## diamond (carbon), substitutional In atom, total magnetic moment 2 μB for q = +1 and 1 μB for q = 0
r²SCAN results
remark: the carrier changes its orbital on the way; such barriers missed their lab check, and real ones can be far lower
Marcus activation energy for hole capture by the defect in charge state 0: 0.24 eV

## cubic Y2O3 in Ia-3, Cu on Y's site, on the Y site with 6 O neighbours at a mean 2.28 Å, net spin 1 μB at charge +1 and 2 μB at charge 0, in a metastable form at charge 0
r²SCAN results
remark: a lower electronic state was found; one vibration describes it poorly; from an extrapolated curve; such barriers missed their lab check, and real ones can be far lower
Marcus barrier for electron capture in charge state +1: 2.16 eV

## monoclinic gallium(III) oxide, Be atom occupying a Ga lattice site, at the Ga site with 4 O neighbors (average distance 1.84 Å), spin moment 1 μB in the 0 charge state and 0 μB in the -1 charge state
DD-r2SCAN results
remark: the carrier changes its orbital on the way; the host also self-traps holes; such barriers missed their lab check, and real ones can be far lower
Marcus activation energy for hole capture by the defect in charge state -1: 0.02 eV

## alpha-quartz silica, F–vacancy defect pair (F$_{O}$–V$_{O}$), spin magnetic moments of 0 and 1 μB in charge states +3 and +2, respectively, metastable in charge state +2
DD-r2SCAN results
remark: one charge is never the lowest (negative U); the pair isn't bound at some charges; an unsure charge correction; one vibration describes it poorly; the carrier changes its orbital on the way; from an extrapolated curve; such barriers missed their lab check, and real ones can be far lower
Marcus barrier for electron capture in charge state +3: 0.41 eV

## Si (silicon), Au–S defect pair (Au$_{Si}$–S$_{Si}$), total magnetic moment 2 μB for q = +1 and 1 μB for q = 0
r²SCAN results
remark: the spin is unsure; the carrier changes its orbital on the way; such barriers missed their lab check, and real ones can be far lower
Marcus barrier for electron capture in charge state +1: 0.20 eV
Marcus activation energy for hole capture by the defect in charge state 0: 0.09 eV

## GaAs (gallium arsenide), Zn–vacancy defect pair (Zn$_{Ga}$–V$_{As}$), total magnetic moment 0 μB for q = +2 and 1 μB for q = +1
HSE results
remark: one charge is never the lowest (negative U); other motions may carry the capture; such barriers missed their lab check, and real ones can be far lower
Marcus barrier for electron capture in charge state +2: 0.07 eV

## Si2N2O in Cmc21, P on Si's site, net spin 0 μB at charge -1 and 1 μB at charge -2
r²SCAN results
remark: it has rearranged away from the named sites; one charge is never the lowest (negative U); from an extrapolated curve; such barriers missed their lab check, and real ones can be far lower
Marcus barrier for electron capture in charge state -1: 0.51 eV

## α-aluminum oxide in R-3c, #167, Hg atom occupying an Al lattice site, total magnetic moment 1 μB for q = 0 and 0 μB for q = -1
DD-r2SCAN results
remark: such barriers missed their lab check, and real ones can be far lower
Marcus activation energy for hole capture by the defect in charge state -1: 0.35 eV

## 4H-silicon carbide, Ti–H defect pair (Ti$_{Si}$–H$_{i}$), Si(k) site, total magnetization 0 μ_B (q = +1) and 1 μ_B (q = 0)
HISS results
remark: one charge is never the lowest (negative U); other motions may carry the capture; one vibration describes it poorly; such barriers missed their lab check, and real ones can be far lower
Marcus activation energy for hole capture by the defect in charge state 0: 0.78 eV

## baddeleyite-type hafnia, N–vacancy defect pair (N$_{O}$–V$_{O}$), O sites with 4 Hf ligands, mean bond length 2.20 Å, and 4 Hf ligands, mean bond length 2.20 Å, net spin moment 0 μB when the charge is -1 and 1 μB when it is -2, metastable geometry at charge -2
r²SCAN results
remark: the pair isn't bound at some charges; one charge would lose its carrier to a band; from an extrapolated curve; such barriers missed their lab check, and real ones can be far lower
Marcus barrier for electron capture in charge state -1: 0.27 eV

## rutile SnO2 in P42/mnm, Ca on Sn's site, net spin 2 μB at charge +2 and 3 μB at charge +1, in a metastable form at charge +2
HISS results
remark: may be a broken-symmetry spin state; the spin is unsure; the carrier's state changes on the way, so the curve is extrapolated; such barriers missed their lab check, and real ones can be far lower
Marcus barrier for electron capture in charge state +2: 0.79 eV

## bixbyite indium(III) oxide, Mg–vacancy defect pair (Mg$_{In}$–V$_{In}$), at In sites with 6 O neighbors (average 2.18 Å) and 6 O neighbors (average 2.19 Å), spin moment 3 μB in the +1 charge state and 2 μB in the 0 charge state
DD-r2SCAN results
remark: the same atoms are lower as another defect; the carrier changes its orbital on the way; such barriers missed their lab check, and real ones can be far lower
Marcus barrier for electron capture in charge state +1: 0.31 eV

## GaN (gallium nitride), Ge–N defect pair (Ge$_{Ga}$–N$_{i}$), total magnetic moment 2 μB for q = +2 and 1 μB for q = +1
DD-r2SCAN results
remark: the pair isn't bound at some charges; such barriers missed their lab check, and real ones can be far lower
Marcus barrier for electron capture in charge state +2: 0.59 eV
classical hole trapping barrier from configuration-coordinate potential energy curves, defect charge +1 before capture: 0.13 eV
Marcus activation energy for hole capture by the defect in charge state +1: 0.10 eV

## tetragonal STO in I4/mcm, #140, Ag atom occupying a Ti lattice site, total magnetic moment 0 μB for q = +1 and 1 μB for q = 0
DD-r2SCAN results
remark: the same atoms are lower as another defect; one charge is never the lowest (negative U); the carrier changes its orbital on the way; depends on the cell's size; may include a distortion of the host itself; such barriers missed their lab check, and real ones can be far lower
Marcus barrier for electron capture in charge state +1: 0.57 eV
classical hole trapping barrier from configuration-coordinate potential energy curves, defect charge 0 before capture: 0.01 eV
Marcus activation energy for hole capture by the defect in charge state 0: 0.00 eV

## m-zirconium dioxide, Pd atom occupying a Zr lattice site, total magnetic moment 0 μB for q = -2 and 1 μB for q = -3
DD-r2SCAN results
remark: such barriers missed their lab check, and real ones can be far lower
Marcus barrier for electron capture in charge state -2: 0.01 eV

## AlN (aluminum nitride), Sb atom occupying a N lattice site, total magnetic moment 2 μB for q = +2 and 1 μB for q = +1
HSE results
remark: the spin is unsure; such barriers missed their lab check, and real ones can be far lower
Marcus activation energy for hole capture by the defect in charge state +1: 0.21 eV

## rutile titanium dioxide in P4$_2$/mnm, #136, O vacancy, total magnetic moment 0 μB for q = +2 and 1 μB for q = +1
DD-r2SCAN results
remark: depends on the cell's size; the host also self-traps holes; from an extrapolated curve; such barriers missed their lab check, and real ones can be far lower
Marcus activation energy for hole capture by the defect in charge state +1: 1.70 eV

## beta-silicon nitride, Mg–Si defect pair (Mg$_{Si}$–Si$_{N}$), N site, CN = 3 (Si), d$_{avg}$ = 1.73 Å, M = 1 μB (q = +2), 0 μB (q = +1), metastable at q = +2
r²SCAN results
remark: such barriers missed their lab check, and real ones can be far lower
Marcus barrier for electron capture in charge state +2: 1.92 eV
classical hole trapping barrier from configuration-coordinate potential energy curves, defect charge +1 before capture: 0.00 eV
Marcus activation energy for hole capture by the defect in charge state +1: 0.01 eV

## HfZrO$_4$ (HZO) in Pc, #7, Ta–H defect pair (Ta$_{Hf}$–H$_{i}$), spin magnetic moments of 1 and 0 μB in charge states -1 and -2, respectively, metastable in charge state -2
r²SCAN results
remark: from an extrapolated curve; such barriers missed their lab check, and real ones can be far lower
Marcus barrier for electron capture in charge state -1: 0.18 eV

## cubic boron arsenide in F-43m, #216, Cu atom occupying a B lattice site, total magnetic moment 2 μB for q = 0 and 1 μB for q = -1
r²SCAN results
remark: the spin is unsure; such barriers missed their lab check, and real ones can be far lower
Marcus activation energy for hole capture by the defect in charge state -1: 0.34 eV

## GaP (gallium phosphide), Sn atom occupying a P lattice site, total magnetic moment 2 μB for q = +1 and 1 μB for q = 0
HISS results
remark: the spin is unsure; such barriers missed their lab check, and real ones can be far lower
Marcus activation energy for hole capture by the defect in charge state 0: 0.00 eV

## InGaZnO$_4$ (IGZO) in P2/m, #10, Ga–W defect pair (Ga$_{Zn}$–W$_{In}$), ordered cation arrangement, at the In site with 6 O nearest neighbours, mean distance 2.19 Å, net magnetization 1 μB in charge state +3 and 2 μB in charge state +2
HISS results
remark: the pair isn't bound at some charges; the carrier changes its orbital on the way; such barriers missed their lab check, and real ones can be far lower
Marcus barrier for electron capture in charge state +3: 0.01 eV
Marcus activation energy for hole capture by the defect in charge state +2: 0.62 eV